DFT results

When an O atom (bonded to 1 Ga and 3 Zn; 3.45 Å from the defect) at an O vacancy holding two H (charge +2; as one H on metal and a hydroxyl; the missing O was bonded to 2 In and 1 Zn; nearest metals In at 2.1 Å, Zn at 2.1 Å, In at 2.2 Å, Ga at 2.9 Å and Zn at 3.4 Å) in a-InGaZnO₄ obtained at a quenching rate of 3 K ps⁻¹ is calculated with LAK on r2SCAN geometries (remark: such values missed their lab check; a learned potential made the glass), the NQCC C_Q for ¹⁷O is 3.53 MHz.